Computed values

r2SCAN meta-GGA gives YVH6 (space group C2/m) a cell volume per atom of 8.1 Å^3/atom.